Crystal	Symmetry	System	Method	Remark	Result
AlAs	-	beryllium atom occupying an aluminum lattice site neighboring a vacancy on the arsenic sublattice (Be_Al–V_As), in its lowest form at each charge	DFT-HSE06	not checked against measurements	lowest principal value of the elastic dipole (positive if it expands the crystal) (charge -1, Fermi level at the valence band top) -20.6 eV; middle principal value of the elastic dipole (positive if it expands the crystal) (charge -1, Fermi level at the valence band top) -10.1 eV; highest principal value of the elastic dipole (positive if it expands the crystal) (charge -1, Fermi level at the valence band top) -5.9 eV
an O vacancy holding one H in amorphous In-Sn-Zn oxide (In:Sn:Zn = 1:1:1)	-	charge -1, with H bonded to In at 1.97 Å, In at 2.02 Å, and 2.63 Å from the nearest O	DFT-r2SCAN	a learned potential made the glass; this method's wavenumbers just missed their lab check	highest harmonic wavenumber of H 1124 cm-1; Bader charge of H -0.49 e
bare Al(111)	-	surface Al atom (bonded to 7 Al, and to C of the adsorbate; 0.2 Å above the adsorbate-free surface's top heavy atom) beside intact adsorbed CO2, coverage 0.91 per nm²	RPBE ΔSCF on r2SCAN+rVV10 geometries	its lab check passed, but had no case like this; at best metastable, as a reacted form is lower	core-level Al 2p3/2 binding energy (from the Fermi level, calibrated to one measured line) 72.67 eV; core-level Al 2p3/2 binding-energy shift (relative to the substrate's own line) 0.02 eV
HfOF2 in the amorphous phase	-	ligand transfer F* + Al(CH3)3 → CH3* + AlF(CH3)2, which hands CH3 to a top Hf atom (originally bonded to 6 F), 1.39 nm² cell	r2SCAN+rVV10	one site of one small amorphous model	Bader charge of the reacting F atom at the transition state -0.84 e; Bader charge of the reacting Hf atom at the transition state 2.84 e; Bader charge of the reacting Al atom at the transition state 2.42 e; Bader charge of the reacting C atom at the transition state -0.72 e
(0001) face of beta-Si3N4 carrying 6.0 NH2 sites and 6.0 NH sites per nm²	-	band of the scissor of NH2 bonded to Si (one mode per cell) at the reacting site before the step N-H* + N-HfCl3* → (N)2HfCl2* + HCl (earlier: HfCl4 binds at N-H and loses Cl as HCl), 1.5 nm² cell	rev-vdW-DF2	such values missed their lab check in r2SCAN+rVV10	harmonic wavenumber 1510 cm-1
Zn4SeS3	#215	platinum interstitial (Pt_i), an ordered alloy	DFT-HSE06	a lower state may be missing; a charge may not be stable; this method missed its lab check on levels	emission width at 300 K (electron capture at charge +1) 0.33 eV
monoclinic ZrO2	#14	titanium atom occupying a zirconium lattice site neighboring a vacancy on the oxygen sublattice (Ti_Zr–V_O), charge 0, spin 1, on the O site with 3 Zr at a mean 2.09 Å, about C1 symmetry, nucleus: O with 3 Zr at 2.06 to 2.12 Å, 3.67 Å from the atom with the most spin	DFT-HSE06	-	net p spin on the atom (in its PAW sphere) 0.009 electrons
amorphous In-Ga-O with In:Ga = 3:1	-	O atom (bonded to 3 In; 4.00 Å from the defect) at interstitial H (charge +1; as a hydroxyl; nearest metals Ga at 2.4 Å, In at 2.6 Å, In at 2.7 Å, In at 2.8 Å and In at 3.1 Å)	DFT-r2SCAN	such values missed their lab check; a learned potential made the glass	quadrupole coupling C_Q of ¹⁷O 6.72 MHz; field-gradient asymmetry η 0.44
CH2CH2I on Mo(110) with 10.7 preadsorbed CO per nm²	-	1.12 nm² cell	RPBE//rev-vdW-DF2	the same calculation in rev-vdW-DF2 missed its lab check on clean surfaces	formation energy (against CH4(g), HI(g) and H2(g)) 4.89 eV
C interstitial near the nitrided SiO2/4H-SiC interface on the polar faces	-	5.6 Å into the amorphous SiO2 from interface 2, the C face, (000-1), of 4H-SiC against nitrided SiO2, bonded to 2 O + 1 Si at charge +2, bonded to 1 O + 2 Si at charge -2	DFT-HSE06	one site in one model; its rebonding leaves an atom further out short of a bond; involves a charge that breaks a bond of the interface's own; the defect moves or rebonds away from this site; this method missed its lab check	isotropic Si-29 hyperfine coupling of the atom with the most spin (charge state -1) -1136.9 MHz
Pd2Al3	#164	free-standing [10-10] NW (diameter 1.03 nm), 38 atoms per repeat, as Al22Pd16, 300 K, current along the wire	PBEsol + non-self-consistent spin-orbit coupling on rescaled r2SCAN geometries	not checked against measurements	ballistic conductance 2.79 G₀; ballistic conductance per cross-sectional area 0.263 ×10¹⁵ S/m²; ratio to the bulk's ballistic conductance per area 0.463; ratio to the bulk's conductivity (at the same constant relaxation time) 0.172
SiC	#186	Si-site Mo at the C core of the vacancy-type Frank partial dislocation, 4H polytype, Burgers vector 1/4[0001], line along ⟨11-20⟩, fault plane (0001), lowest core structure found, one defect per 12.3 Å of line	DFT-r2SCAN	-	distance from Mo to its nearest atom (at the core, charge 0) 1.99 Å; Löwdin charge of Mo (at the core, charge 0) 0.95 e; Hirshfeld moment of Mo (at the core, charge 0) 1.44 μB; distance of its best site from the core's centre (charge 0) 2.3 Å; excess Voronoi volume of its best site in the clean core (charge 0) 10.4 %
a-InGaZnO (In:Ga:Zn = 3:2:1)	-	Ga atom (neighbours O at 1.81, 1.81, 1.86 and 1.94 Å; nearest metal Zn at 3.11 Å; 3.5 Å from the defect) at an O vacancy (charge +2; the missing O was bonded to 1 In and 2 Ga; nearest metals In at 1.9 Å, Ga at 2.2 Å, Ga at 2.7 Å, Ga at 3.4 Å and Ga at 3.5 Å)	DFT-r2SCAN	not checked against measurements; a learned potential made the glass; includes a lasting rearrangement of the glass; without the cell's charged background, about 0.2 eV higher per unit of positive charge; with the core hole its sign may differ	initial-state Ga 1s binding-energy shift (relative to its element's mean in the defect-free film) -0.70 eV; initial-state Ga 1s binding-energy shift (relative to the same atom without the defect) -0.59 eV
amorphous In-Zn oxide (In:Zn = 1:1)	-	In atom (bonded to 5 O; to 6 O without the defect; 3.18 Å from the defect) at an O vacancy holding two H (charge +2; as one H on metal and a hydroxyl; the missing O was bonded to 3 In and 1 Zn; nearest metals Zn at 1.8 Å, In at 2.2 Å, In at 2.3 Å, In at 2.8 Å and In at 3.0 Å)	HSE06 on r2SCAN geometries	such values missed their lab check, which had only other elements; a learned potential made the glass	quadrupole coupling C_Q of ¹¹⁵In 183 MHz
AlH(CH3)2 adsorbed on Al-terminated Al3Ti(110) precovered with 17.1 Al per nm²	-	1.4 nm² cell	rev-vdW-DF2	this method missed its lab check on clean surfaces	adsorption energy (negative if bound) -1.19 eV
HF-induced Ge-Ge bond breaking in Ge(GeH3)(OH)F-GeH3 (a germanium cluster model) in water	-	3 further explicit waters, etchant at 1 mol/L, associative path	PBE0-D3(BJ)/SMD//B3LYP-D4	this method missed its lab check; ωB97M-V's barriers for Ge and SiGe are far above those from measured etch rates	Gibbs energy barrier at 25 °C (largest rise from the reactants or any minimum reached first) 140.8 kJ/mol; log10 of the Eyring rate per bond in s⁻¹ (25 °C, 1 mol/L of etchant) -11.9
surface-hydroxylated (0001) α-Al2O3 (areal density of bridging OH = 15.3 nm⁻²)	-	C atom (in a molecule with no bond to the surface; bonded to 3 C and Hf; one of 2 alike) of intact adsorbed Hf(MeCp)2Me(OMe), coverage 0.73 per nm²	PBEsol ΔSCF on r2SCAN+rVV10 geometries	not checked against measurements	core-level C 1s binding-energy shift (relative to C bonded to 3 C and Hf in gaseous Hf(MeCp)2Me(OMe)) -0.87 eV
HfN	#225	rhodium diffusion via vacancies, on N's site, paired with a vacancy of N	DFT-r2SCAN	this method missed its lab check	activation energy of diffusion at a fixed vacancy concentration 3.25 eV
H interstitial near the interface of pseudomorphic Al0.25Ga0.75As with GaAs(001)	-	2.8 Å into the Al0.25Ga0.75As from interface 1, bonded to 1 As + 1 Ga at charge +1, bonded to 1 Al at charge -1	TASK	one site in one model; its depth differs with its charge; the same calculation in HSE06 missed its lab check	effective correlation energy U (charge 0) -1.14 eV
unsupported 6-cation-layer (010) slab cleaved from ferroelectric o-Hf0.5Zr0.5O2 (Pca21)	-	polar axis c, Hf and Zr in alternate planes, 2×1 cell, bare, doped with 1 La for Hf and 1 interstitial H per 53 Å² cell, dopants in the outermost cation layer	r2SCAN+rVV10	not checked against measurements	mean effective coordination number of La 4.8; mean bond length of La 2.370 Å; mean Bader charge of La 2.17 e; shortest distance from La to H 3.28 Å; mean change in the bond vectors far from the dopants 0.01 Å
protonolysis reaction Sn(NH2)3Cl(g) + NH3(g) → Sn(NH2)4(g) + HCl(g)	-	-	CCSD(T)//ωB97X-D3(BJ)	-	reaction enthalpy at 298 K 87.6 kJ/mol
the gas-phase protolysis Pt(CH3)2(CO)2 + HCOOH → Pt(HCOO)(CH3)(CO)2 + CH4	-	-	ωB97M-V//ωB97X-D3(BJ)	this method missed its lab check on activation energies	activation enthalpy at 298 K (from separated reactants, singlet path) 107.5 kJ/mol
clean anatase TiO2(101) surface	-	ordered monolayer of the phosphonic acid C11H23O3P (R-PO(OH)2 → RPO3H* + H*, R = undec-10-enyl, H* on a surface anion)	optB88-vdW on rev-vdW-DF2 geometries	not checked against measurements; a small difference, which magnifies errors	reaction energy per added molecule (on going from 2.58 to 3.45 per nm², negative if favourable) -3.1 eV
gaseous Mo(EtCp)	-	name: (ethylcyclopentadienyl)molybdenum	G0W0@ωB97X-D3(BJ)//ωB97X-D3(BJ)	not checked against measurements	binding energy of occupied level 19 (counted from the highest, with levels of like energy grouped) 20.2 eV; binding energy of occupied level 20 (counted from the highest, with levels of like energy grouped) 22.0 eV; binding energy of occupied level 21 (counted from the highest, with levels of like energy grouped) 24.5 eV; binding energy of occupied level 22 (counted from the highest, with levels of like energy grouped) 26.5 eV
TiN(001)/m-ZrO2(010)/TiN(001) (+5.5 O/nm²)	-	O atom (bonded to 1 C at 1.30 Å, 1 Ti at 2.08 Å and 1 Zr at 2.18 Å; bonded to the added C; 1.7 Å into the monoclinic ZrO2(010) from the electrode's outer plane) at interstitial C (1.3 Å outside the electrode's outer plane) in a stack	r2SCAN ΔSCF	atoms' shifts narrowly missed their lab check; one small model of the interface; the shift's zero is unsure by a few tenths of an eV	core-level O 1s binding-energy shift (relative to the mean line 3 to 5.5 Å from the metal in the monoclinic ZrO2(010) without the defect) 2.07 eV
AlN	-	silicon atom occupying an aluminum lattice site neighboring interstitial nitrogen (Si_Al–N_i), charge 0, Cs symmetry, local vibrational mode: the highest of 2, an asymmetric N-N-Si stretch	HSE06 at r2SCAN's lattice	-	harmonic wavenumber 1255 cm-1
GaP	-	iridium atom occupying a gallium lattice site (Ir_Ga), net spin 1 μB at charge +1 and 0 μB at charge 0	HISS	the spin is unsure	mass-weighted displacement ΔQ between the charge states (+1/0) 4.06 amu^½ Å; largest displacement of an atom between the charge states (+1/0) 0.18 Å
the reaction Zn(C2H5)(dmap)* → Zn(C2H5)* + dmap* on Ni(111)	-	dmap: 1-dimethylamino-2-propoxide	rev-vdW-DF2	-	Zn-N distance in the transition state (breaking bond) 2.77 Å; magnitude of the transition state's imaginary frequency (rigid slab) 39 cm-1; net Bader charge on the adsorbate in the transition state -0.23 e; zero-point correction to the forward barrier -0.02 eV
SiH3CH3* dissociation to SiH2CH3* + H* on the Ru/Si termination of CsCl-type RuSi(110), Si-precovered at 14.4 nm⁻²	-	0.97 nm² cell	harmonic transition-state theory on optB88-vdW//rev-vdW-DF2	the same calculation in rev-vdW-DF2 missed its lab check on clean surfaces' barriers	log10 of the forward rate constant in s⁻¹ (200 °C) 3.3; log10 of the forward rate constant in s⁻¹ (300 °C) 4.6; log10 of the forward rate constant in s⁻¹ (400 °C) 5.6; log10 of the reaction probability per collision from the gas (300 °C) -7.1
monoclinic HfO2	-	calcium atom occupying a hafnium lattice site neighboring a tantalum atom occupying a hafnium lattice site (Ca_Hf–Ta_Hf), charge -1, atom: Ca with 7 O at 2.20 to 2.40 Å, part of the defect	r2SCAN ΔSCF	such values missed their lab check, which had only other elements	core-level Ca 2p binding-energy shift (relative to Ca on Hf's site at charge -2) 0.33 eV; initial-state part of the Ca 2p shift (relative to Ca on Hf's site at charge -2) 0.33 eV; final-state (screening) part of the Ca 2p shift (relative to Ca on Hf's site at charge -2) 0.00 eV
a-SiCN:H with 21 at.% H (modeled as Si46N32C26H28)	-	reaction Si-C + H2 → Si-H + H-C of one molecule with one Si-C bond, at one 1.91 Å bond picked as typical, with the attacked Si bonded to 2 N and 2 C, and the leaving C to 1 H and 3 Si at angles of 97°, 112° and 127° to the bond	r2SCAN+rVV10	the glass is a bond-switching model; other bonds change too; this glass's gap and easiest reactions may be those of defects	zero-point correction to the transition-state energy (relative to the free gas and the empty glass) 0.14 eV
hydroxylated bixbyite In2O3(111), with 3.4 bridging OH per nm²	-	reaction O-ZnMe* + H2O → O-Zn(OH)* + CH4 (co-reactant's ligand exchange; following O-H* + ZnMe2 → O-ZnMe* + CH4; the grafted Zn is bonded to one O and one OH of the surface), 1.78 nm² cell	r2SCAN+rVV10	this method missed its lab check on barriers	activation barrier (from the adsorbed state) 1.34 eV; transition-state energy (relative to the separated reactants) 0.21 eV; reverse barrier (from the adsorbed products) 1.02 eV